At the HSE06 on r2SCAN geometries level, a Ga atom (neighbours O at 1.88, 1.94, 2.11 and 2.12 Å; nearest metal Ga at 2.87 Å; 1.88 Å from the defect) with the most spin in its sphere at an O vacancy (charge +1; the missing O was bonded to 2 In and 1 Ga; nearest metals Ga at 1.9 Å, In at 2.7 Å, Ga at 3.0 Å, Ga at 3.2 Å and In at 3.2 Å) in amorphous In-Ga-O with In:Ga = 1:2 (remark: a learned potential made the glass; it may ionize in a larger cell; this form is never the stable one in HSE06) shows a net s spin on the atom (in its PAW sphere) of 0.206 electrons, a net p spin on the atom (in its PAW sphere) of 0.117 electrons and a net d spin on the atom (in its PAW sphere) of 0.000 electrons.
According to harmonic transition-state theory on RPBE//rev-vdW-DF2, the elementary step RuCl(CO)2* + * → RuCl(CO)* + CO* on Ru(0001) has a log10 of the forward rate constant in s⁻¹ (200 °C) of 11.4, a log10 of the forward rate constant in s⁻¹ (300 °C) of 11.7, a log10 of the forward rate constant in s⁻¹ (400 °C) of 11.9 and a log10 of the backward rate constant in s⁻¹ (300 °C, per site at unit coverages) of 6.3.
At the transition-state theory on r2SCAN+rVV10 level, tetrakis(dimethylamido)hafnium adsorbed on a full inhibitor layer of butyl(dimethylamino)dimethylsilane (bound by SiMe2(nBu)(NMe2) + H* → SiC6H15* + C2H7N; 2.1 per nm²) on amorphous SiO2 with 4.1×10¹⁴ OH/cm² (1.45 nm² cell) (remark: not checked against measurements; one patch of a glass that a learned potential made; the slab has a lower form; with estimated vibrations) shows a Arrhenius activation energy of molecular desorption (250 °C) of 0.72 eV, a log10 of the prefactor of molecular desorption in s⁻¹ (250 °C) of 19.1, a log10 of the rate constant of molecular desorption in s⁻¹ (150 °C) of 10.5 and a log10 of the rate constant of molecular desorption in s⁻¹ (250 °C) of 12.2.
According to DD-RSH-CAM, substitutional Au on the Ge site (Au(Ge)) in alpha-germanium(II) telluride (space group R3m, #160) (remark: this method missed its lab check) has a highest stable charge of 0.00 e and a lowest stable charge of -1 e.
According to RPBE + Boltzmann transport with electron-phonon scattering, Li2IrGa (space group F-43m, #216) (remark: the same calculation in r2SCAN missed its lab check) has a phonon-limited resistivity at 295 K of 7.42 μΩ cm and an electron mean free path at 295 K, as ρλ over the phonon-limited resistivity of 14.4 nm.
At the transition-state theory on optB88-vdW//r2SCAN+rVV10 (no better than guessing on published processes) level, the initial uptake of MoCl5 after the inhibitor aniline (100 Pa; a layer with a one-molecule gap in each cell wherever it stays) on bare WC(0001), ending in W versus amorphous SiO2 with 4.1 OH per nm² (precursor at 10 Pa) (remark: r2SCAN+rVV10 missed its lab check on sticking probabilities; first steps on ideal surfaces, not a film's selectivity; one patch of a glass that a learned potential made; the slab has a lower form; this approach missed its lab check on selectivity; uptake on SiO2 may be too low; uptake on WC(0001) is rough) shows a log10 of the uptake rate on WC(0001) over that on SiO2 (250 °C) of 0.0, a log10 of the uptake rate on WC(0001) over that on SiO2 (400 °C) of 0.4 and a log10 of the uptake rate on WC(0001) over that on SiO2 (550 °C) of 1.
According to r2SCAN+rVV10 on r2SCAN geometries, cleavage through a sheet of Bi on Si sites in the (111) plane of elemental silicon (space group Fd-3m, #227) (1.95 Bi per nm² or 1 per 4 primitive cells of the plane, neutral cell, cut between atomic planes 2.36 Å apart) (remark: not checked against measurements; may depend on the slab's thickness; less certain, as the guest may lift the face's reconstruction) has a change in the relaxed work of separation per Bi atom (its segregation energy from the crystal to the new surface, negative if it embrittles) of -2.19 eV, a relative change in the relaxed work of separation (from the pure crystal's) of -20.8 % and a relaxed work of separation (both faces together) of 2.61 J/m².
At the LAK on r2SCAN geometries level, an H atom (neighbours Zn at 1.64 Å (which has 3 O), In at 1.85 Å (5 O); nearest O at 2.36 and 2.66 Å) at an O vacancy holding one H (charge -1; as H on metal; the missing O was bonded to 2 In and 2 Zn; nearest metals Ga at 1.6 Å, In at 1.6 Å, Zn at 2.1 Å, Ga at 3.2 Å and Zn at 3.4 Å) in amorphous In-Ga-Zn oxide (In:Ga:Zn = 3:1:1) (remark: such values missed their lab check, which had only other elements; a learned potential made the glass; it may ionize in a larger cell; metals trap two of the electrons, and in HSE06 such forms are almost never as stable as charge +1) shows a quadrupole coupling C_Q of ²H of 0.092 MHz and a field-gradient asymmetry η of 0.03.
At the B3LYP-D4/C-PCM level, the third transition state in the aqueous cleavage of the Si-N bond of Si(CH3)(NH2)2-NHSiH3 (a cluster model of SiCN) by acid hydrolysis with H3O⁺ (3 further explicit waters, etchant at 1 mol/L, associative path; at this point: H transfer) shows a Si-N distance (bond to the leaving group) of 1.816 Å and a magnitude of the imaginary frequency of 785 cm-1.
According to RPBE//rev-vdW-DF2, a (021)-oriented surface of zirconium disilicide (space group Cmcm, #63) (outer planes as cut: Si/Si/Zr/Zr at depths of 0.0/0.4/1.0/1.3 Å, axes: 3.7 × 14.8 × 3.7 Å) (remark: not checked against measurements) has a work function of 4.65 eV. Experimentally, ZrSi2 (Cmcm) has a work function of 3.95 eV.
At the PBEsol on r2SCAN+rVV10 geometries level, Sr/Ta co-substituted anatase TiO2 with 1 Sr and 2 Ta on the Ti sublattice per 16 f.u. (lowest arrangement found, stress-free, space group C2, the ideal anatase cell's axes a ≤ b) (remark: not checked against measurements) shows a mean Born effective charge of Sr along a of 2.65 e, a mean Born effective charge of Sr along b of 2.65 e, a mean Born effective charge of Sr along c of 2.75 e, a mean Born effective charge of O along a of -3.10 e, a mean Born effective charge of O along b of -3.10 e and a mean Born effective charge of O along c of -2.71 e.
At the HSE06-D3(BJ)//r2SCAN+rVV10 level, the reaction AlH* + F* + H2(g) → AlH2* + HF(g) at a top Al atom (originally bonded to 5 F) on α-AlF3(11-20) (1.39 nm² cell) (remark: not checked against measurements) shows a reaction energy of the ligand's uptake of 2.11 eV.
At the RPBE level, off-center O on Pd's site in Pd2Al3 (space group P-3m1, #164) (remark: not checked against measurements) shows a formation energy relative to that of O's most stable site (extreme Pd-rich limit, where a native defect costs no energy) of 0.00 eV, a formation energy relative to that of O's most stable site (extreme Al-rich limit, where a native defect costs no energy) of 0.00 eV and a formation energy relative to that of O's most stable site (chemical potentials midway between their two extremes) of 0.00 eV.
According to r2SCAN-D4//ωB97X-D3(BJ), the gas-phase dissociation CoCp(CO)(PH3) → CoCp(CO) + PH3 (remark: not checked against measurements; the double hybrid and the other functionals disagree) has a bond dissociation energy at 0 K of 1.29 eV.
At the HSE06 (relaxed in HSE06) level, chlorine interstitial defect in a-In-Zn-O, In/Zn = 1/3 (at a site where it rests at charge -1 as a chloride ion, with Cl bonded to Zn at 2.37 Å, Zn at 2.56 Å, Zn at 2.73 Å, Zn at 2.74 Å, Zn at 2.79 Å, Zn at 2.84 Å, Fermi level at the conduction band minimum, against ½Cl2) (remark: a learned potential made the glass; not checked against measurements; one site in one model; includes a lasting rearrangement of the glass) shows a formation energy (charge -1) of 0.05 eV.
According to PBEsol ΔSCF on r2SCAN+rVV10 geometries, an N atom (in C2H6N; bonded to 2 C, and to 2 La of the surface) of the adsorbed product of the step Hf(NMe2)4 → Hf(NMe2)3* + NMe2* on pristine hexagonal La2O3(0001) (coverage 0.83 per nm²) (remark: not checked against measurements; the product may have lower forms; a little less sure, as it converged slowly) has a core-level N 1s binding-energy shift (relative to N bonded to 2 C and Hf in gaseous Hf(NMe2)4) of -1.12 eV.
According to DFT-PBEsol, antipolar Pbca-ZrO2 with 3.12% of the host cations replaced by calcium and 1.56% of the oxygen sites left vacant to compensate (stress-free, one quasi-random Zr31CaO63 cell) (remark: not checked against measurements) has a computed band gap (counting any defect levels) of 3.64 eV.
According to a collision-limit estimate on ωB97M(2)//PBE0-D3(BJ), the gas-phase reaction [Al(iBu)3]2 → 2 Al(iBu)3 (remark: not checked against measurements; at the collision or kT/h limit) has a log10 of an upper bound on the high-pressure rate constant in s⁻¹ (200 °C) of 13.0.
At the r2SCAN+rVV10 level, the reaction SiCl3* → SiCl2* + Cl* (decomposition of an adsorbed fragment; the group's Cl moves to a surface Ge atom that is two bonds from its site, and its Si atom bonds to a surface Ge atom that is two bonds from its site) at the two atoms of one dimer (Ge-SiCl3 and Ge-Cl) on Si(001) 2×1 surface with the first layer replaced by Ge, without co-adsorbates (2.36 nm² cell) (remark: this method missed its lab check on barriers; a state with two lone dangling bonds may have a lower, spin-polarized form) shows an activation barrier of 1.31 eV and a reverse barrier of 1.04 eV.
At the ωB97X-D3(BJ) level, the transition state of the gas-phase abstraction Co(tmeda)Cl2 + H → Co(tmeda)Cl + HCl (triplet path; tmeda: tetramethylethylenediamine) shows a Co-Cl distance (breaking bond) of 2.66 Å, a Co-Cl Mayer bond order (breaking bond) of 0.29, a H-Cl distance (forming bond) of 1.37 Å and a H-Cl Mayer bond order (forming bond) of 0.72.
At the hybrid DFT (HSE06) level, interstitial H next to interstitial H in HfSiO4 (space group I41/amd) (in its lowest form at each charge) (remark: not checked against measurements) shows a lowest principal value of the elastic dipole (positive if it expands the crystal) (charge -2, Fermi level at the valence band top) of -1.5 eV, a middle principal value of the elastic dipole (positive if it expands the crystal) (charge -2, Fermi level at the valence band top) of 5.3 eV and a highest principal value of the elastic dipole (positive if it expands the crystal) (charge -2, Fermi level at the valence band top) of 22.3 eV.
At the PBE0-D3(BJ)//ωB97X-D3(BJ) level, dissociative electron capture by gaseous RuO2I2 to give RuO2I⁻ and atomic iodine (remark: not checked against measurements) shows a thermochemical threshold energy at 0 K of -1.71 eV.
At the PBEsol + Landauer transport level, the D022 Al3Ti(112) / 4 atomic planes of hcp Ru(0001) / D022 Al3Ti(112) junction (listed from the bottom up, matched at 3:13:3 surface cells, strained by up to 2.6%, each crystal's close-packed rows turned from the last one's by 19° then 19°, the two leads twinned) (remark: the same calculation in r2SCAN missed its lab check on sharp joins of pure metals; an idealized interface) shows a specific resistance of 2.75 fΩ m², a mean electron reflection probability of 58.4 % and a Landauer conductance per area of 0.2128 ×10¹⁵ S/m².
At the harmonic transition-state theory on r2SCAN+rVV10//rev-vdW-DF2 level, the dissociation of adsorbed CCHCHCHCO into adsorbed CCHCCHCO and H on Co(0001) (remark: the same calculation in rev-vdW-DF2 missed its lab check on barriers; its magnetic state may differ from rev-vdW-DF2's) shows a log10 of the forward rate constant in s⁻¹ (200 °C) of 6.9, a log10 of the forward rate constant in s⁻¹ (300 °C) of 8.0, a log10 of the forward rate constant in s⁻¹ (400 °C) of 8.8 and a log10 of the backward rate constant in s⁻¹ (300 °C, per site at unit coverages) of 8.0.